Calculated properties

DFT (LDA) run on CsF2 (I4/mmm, No. 139), (001) surface, 17.8-Å-thick slab (remark: doubtful: it includes the strain energy of another functional's geometry) finished: surface energy = 0.22 J/m²
DFT (LDA) run on Al2SSe2 (I41md), neutral S vacancy, 30-atom cell, from the pure elements finished: formation energy = 3.37 eV
r2SCAN+D3(BJ) run on Os3O6BrCl5 (Fmm2, No. 42) finished: energy of mixing from OsO2Cl2 and OsO2Br2 in the I4/mmm structure = -0.077 meV/atom
DFT-r2SCAN run on PtRuTa2 (I4/mmm, No. 139), Fe on the Ru site, substituted fraction x = 1/8 finished: substitution energy = 1.28 eV
DFT-HSE06 run on Zn2Pd8Se (P4/mmm, No. 123), P on the Se site, substituted fraction x = 1/4 finished: substitution energy = -1.08 eV
DFT-HSE06 run on Cs3H2F (I4/mmm, No. 139), (100) surface, 6.5-Å-thick slab finished: calculated smallest direct gap = 2.633 eV
DFT-PBEsol run on CaTlSbCl6 (P312), (11-20) surface, 14.0 Å film finished: calculated smallest direct gap = 2.936 eV
DFT-PBEsol run on LiCa2NTe (P4/mmm), Zn substituting for Li, 1 in 6 (remark: doubtful) finished: substitution energy = 0.78 eV
DFT-PBEsol run on ZnMgTe2 (Pmn2_1, No. 31) finished: density = 4.681 g/cm³, mean distance to the nearest neighbour = 2.666 Å, lattice constant a = 4.407 Å, lattice constant b = 8.894 Å, lattice constant c = 6.244 Å, mean distance from Zn to its 4 nearest neighbours = 2.644 Å
DFT-r2SCAN run on SrB2MnO6 (R-3, No. 148) finished: lattice constant a = 4.792 Å, lattice constant c = 16.35 Å
DFT-r2SCAN run on PtGaGe (F-43m), (110) surface, 8.4 Å film finished: work function = 4.86 eV
r2SCAN+rVV10 run on wurtzite-stannite HgCu2SiS4, Au on the Si site, substituted fraction x = 1/4 finished: substitution energy = 3.45 eV
DFT (LDA) run on SnSi3 (Cm, No. 8), neutral Cu in an interstitial position, 40-atom host supercell, Sn-rich regime (remark: doubtful: it includes the strain energy of another functional's geometry) finished: formation energy = 0.91 eV
DFT-HSE06 run on Hf3Nb2Mo3C4 (P3m1), Ta substituting for Nb (next to 3 Hf, 3 Mo and 6 Nb), 25% Ta finished: density of states within about 0.4 eV of the Fermi level = 0.530 states/eV per atom
OFR2 run on Sb2SeTe2 (P2_1/m, No. 11), neutral vacant Se site, 40-atom simulation cell, with respect to the elemental phases (remark: doubtful: it includes the strain energy of another functional's geometry) finished: formation energy = 1.47 eV
r2SCAN+D3(BJ) run on Hf2ZrSe2Te4 (P3m1), P substituting for Se (next to 3 Zr), 1 in 8 finished: density of states within about 0.4 eV of the Fermi level = 0.171 states/eV per atom